{"formula": "Ag4In4Se5S3", "sg": "P1, triclinic", "xc": "HSE06 hybrid DFT", "heat of formation [eV/atom]": -0.6}
{"formula": "ordered CaAs0.25P1.75", "sg": "Cm, monoclinic", "xc": "AM05", "remark": "doubtful: it includes the strain energy of another functional's geometry", "heat of formation [eV/atom]": -0.8}
{"formula": "Ti3Pt3Ge2Si", "sg": "Imm2, orthorhombic", "xc": "TM", "remark": "doubtful: it includes the strain energy of another functional's geometry", "heat of formation [eV/atom]": -0.8}
{"formula": "Ba5Mg", "sg": "P4/mmm, tetragonal", "xc": "DFT (PBEsol)", "heat of formation [eV/atom]": 0.0}
{"formula": "CaLaAgSe3", "sg": "P2_1/m, monoclinic", "xc": "DFT-LDA", "remark": "doubtful: it includes the strain energy of another functional's geometry", "heat of formation [eV/atom]": -1.5}
{"formula": "Co2Pt6Cu5Ni3", "sg": "C2, monoclinic", "xc": "DFT (PBEsol)", "remark": "doubtful: it relaxed to a cell whose proportions differ from the given one's by over 8%", "heat of formation [eV/atom]": -0.1}
{"formula": "Hf2MoPd", "sg": "P4/mmm, tetragonal", "xc": "r²SCAN+SOC", "remark": "doubtful: it includes the strain energy of another functional's geometry", "heat of formation [eV/atom]": -0.5}
{"formula": "CaNi2Ga2", "sg": "I4/mmm, tetragonal", "xc": "r2SCAN meta-GGA", "heat of formation [eV/atom]": -0.4}